Calculated properties

The open step along [11-2] on the (111) surface of Co (space group Fm-3m) (unreconstructed, one layer high, from the vicinal (354) surface with terraces 9.8 Å wide) was studied in DFT (PBEsol), where its reduction in step energy per period due to relaxation equals 65 meV, its excess broken bonds over the flat terrace per repeat unit of the step edge (bond length ≤ 2.94 Å) equals 4, its translational period parallel to the ledge equals 4.24 angstrom and its height difference between adjacent terraces equals 2.00 angstrom.